Calculated properties

wurtzite GaN in P63mc, Ca on Ga's site next to Si on Ga's site, net spin 1 μB at charge +1 and 0 μB at charge 0 by r2SCAN (remark: one charge would lose its carrier to a band; from an extrapolated curve; such values missed their lab check) -> relaxation energy (charge +1, from the geometry of charge 0) 0.20 eV, Huang Rhys factor (charge +1, from the geometry of charge 0) 4.6
zircon-type ZrSiO₄, H interstitial defect, charge 0, spin 1/2, about C1 symmetry, nucleus: Si with 4 O at 1.60 to 1.69 Å, 3.87 Å from the atom with the most spin by PBEsol on HSE06 geometries (remark: this charge is never the stable one; the isotropic part lacks core polarization) -> isotropic ²⁹Si hyperfine coupling a -7.04 MHz, axial ²⁹Si hyperfine coupling b (A∥ = a + 2b) -0.23 MHz
bare monoclinic HfO2(001), C atom (bonded to F and 2 C, and to Hf of the surface) of intact adsorbed hexafluorobutadiene, coverage 0.95 per nm² by HSE06 ΔSCF on r2SCAN+rVV10 geometries (remark: not checked against measurements; the surface is metastable, as it has a lower form; at best metastable, as a reacted form is lower; a bond of the surface opens) -> core-level C 1s binding-energy shift (relative to C bonded to 2 C and F in gaseous C4F6) -2.25 eV
the reaction SiFI3* → SiFI2* + I* on Si/Ti-terminated C54-TiSi2(131) (axes a < b < c) by r2SCAN+rVV10//rev-vdW-DF2 (remark: not checked against measurements; an adsorbate has partly split; close to its periodic image, so may depend on the cell's size) -> reaction energy (each species adsorbed separately) -1.42 eV
zinc blende gallium monoarsenide, O dopant on an As site paired with a Si dopant on a Ga site, charge 0, Cs symmetry, local vibrational mode: the highest of 4, shared by the defect's O and Si by r2SCAN -> isotope shift of the harmonic wavenumber (³⁰Si in place of ²⁸Si at the defect's Si) -10.0 cm-1, isotope shift of the harmonic wavenumber (¹⁸O in place of ¹⁶O at the defect's O) -32.9 cm-1
hydroxylated anatase TiO₂(001) (4.7 terminal OH nm⁻²), reaction O-H* + SiCl4 → O-SiCl3* + HCl (first ligand exchange), lateral cell area of 1.28 nm² by r2SCAN+rVV10 (remark: not checked against measurements) -> reaction energy (from the separated reactants to the separated products, at the best site found) -0.52 eV
cubic Y2O3 in Ia-3, F on O's site next to Hf on Y's site, charge -2, spin 1, on the Y site with 6 O at a mean 2.28 Å, about C1 symmetry, nucleus: O with 4 Y at 2.21 to 2.32 Å, 2.23 Å from the atom with the most spin by HSE06 -> isotropic ¹⁷O hyperfine coupling a -8.09 MHz, axial ¹⁷O hyperfine coupling b (A∥ = a + 2b) -1.86 MHz, quadrupole coupling eQVzz/h of ¹⁷O 0.94 MHz, field-gradient asymmetry η 0.80, net spin on the atom (in its Voronoi cell) 0.069 electrons, net s spin on the atom (in its PAW sphere) 0.002 electrons
the gas-phase protolysis SiCl(CH3)(OH)2 + H2O → SiCl(OH)3 + CH4 by CCSD(T)//ωB97X-D3(BJ) -> reaction enthalpy at 298 K -105.0 kJ/mol
Co at the coincidence interface of Ir(111) with N-terminated WC-type TaN(0001), one solute atom per 1.02 nm², matched at 16:13 surface cells, rotated by 13.9°, TaN strained by 2.7% and 2.7% by r2SCAN (remark: not checked against measurements; an idealized interface, with no sites tried inside the TaN; the fracture surfaces are metastable) -> free-surface segregation energy from a substitutional site in bulk Ir (negative if bound) (solute on the TaN fracture surface) -0.07 eV
Si₀.₅Ge₀.₅(100)-2×1 with one Cl saturating the dangling bond of each dimer atom, etch step Cl2(g) → Cl (held as an anion, near the surface but with no covalent bond to it) + Cl (on the site's neighbour Ge and the site's own Si), with the surface's Ge-Si (the named bond) parted (the first reaction of Cl2 near the Si-Ge dimer bond of (*Ge)2(*GeCl)SiCl), near the site: one Ge that starts bonded to Cl at 2.16, Si at 2.40, Si at 2.41 and Si at 2.46 Å, 1.22 nm² cell by r2SCAN+rVV10 (remark: this method missed its lab check on barriers; another bond may react more easily; one random arrangement of the alloy) -> activation barrier (from the adsorbed state) 0.55 eV, transition-state energy (relative to the separated reactants) 0.34 eV, reverse barrier 0.61 eV, overall barrier (largest rise from any state to a later one) 0.55 eV
amorphous In-Ga-Zn oxide (In:Ga:Zn = 1:1:4), O atom (bonded to 1 In and 3 Zn; 3.78 Å from the defect) at an O vacancy (charge +2; the missing O was bonded to 1 In, 1 Ga and 2 Zn; nearest metals Zn at 2.1 Å, Zn at 2.3 Å, Ga at 2.3 Å, In at 2.6 Å and Ga at 2.9 Å) by r2SCAN (remark: not checked against measurements; a learned potential made the glass; without the cell's charged background, about 0.2 eV higher per unit of positive charge; with the core hole its sign may differ) -> initial-state O 1s binding-energy shift (relative to its element's mean in the defect-free film) 0.06 eV, initial-state O 1s binding-energy shift (relative to the same atom without the defect) 0.07 eV
amorphous gallium-zinc oxide (5:1 Ga:Zn), Ga atom (bonded to 4 O; 3.56 Å from the defect) at interstitial H (charge +1; as a hydroxyl; nearest metals Ga at 2.4 Å, Ga at 2.4 Å, Ga at 2.6 Å, Zn at 2.7 Å and Zn at 3.1 Å) by LAK on r2SCAN geometries (remark: such values missed their lab check; a learned potential made the glass) -> quadrupole coupling C_Q of ⁷¹Ga 20.8 MHz